DFT results

PBEsol run on InFe4Ti [F-43m], (111) biaxial strain, ε = +0.8% (remark: doubtful) finished: DOS near EF (about ±0.2 eV) = 0.692 states/eV per atom, spin polarization near EF = 6.70 %, largest local magnetic moment (spin contribution) = 1.740 μB, magnetocrystalline anisotropy energy (MAE, easy axis positive) = 0.001 meV/atom, MAE per unit volume (positive for easy-axis anisotropy) = 0.008 MJ/m³, orbital contribution to the magnetic moment of the most magnetic element = 0.044 μB
rVV10 run on SnCuO2 [Imma] (remark: not the ground state) finished: DOS near EF (about ±0.2 eV) = 0.370 states/eV per atom, spin polarization near EF = 14.39 %, largest local magnetic moment (spin contribution) = 0.422 μB
SCAN+rVV10 run on Ni2Cu4Pd [P-1] finished: DOS near EF (about ±0.2 eV) = 0.712 states/eV per atom
LDA run on Ti3ZrSi3Ge [Pm], +5.4% shear, axes [100] and [010] finished: DOS near EF (about ±0.2 eV) = 0.408 states/eV per atom
r2SCAN run on Hg3Cs3P2 [R-3m] finished: DOS near EF (about ±0.2 eV) = 0.853 states/eV per atom
PBEsol run on Al5Ni2Ti [P2/m] finished: DOS near EF (about ±0.2 eV) = 0.610 states/eV per atom, modulus of rigidity (Hill average) = 55.65 GPa, Young's modulus (Voigt–Reuss–Hill average) = 145.3 GPa, ν_VRH = 0.306, aggregate compressional wave velocity VP = 6.676 km/s, transverse acoustic velocity vT in polycrystalline form = 3.531 km/s
PBEsol run on AlSc3O [Pm-3m], (111) plane strained biaxially by +3%, remaining dimensions unchanged finished: DOS near EF (about ±0.2 eV) = 0.713 states/eV per atom, elastic strain energy = 22.37 meV/atom, mean in-plane stress (negative in compression) = 6.952 GPa
OFR2 run on A15 V3Ge [Pm-3n], +1.12% shear, axes [001] and [110] finished: DOS near EF (about ±0.2 eV) = 1.468 states/eV per atom